adsorbed CH$_2$C(CH)OH on Rh(111); rev-vdW-DF2; d$_{min}$(C–Rh), adsorbate C to surface Rh 2.01 Å; d$_{max}$(C-H) within the adsorbate 1.12 Å; longest C-C bond length in the adsorbate 1.47 Å; d_C–O of the adsorbed species 1.37 Å; d_O–H of the adsorbed species 0.98 Å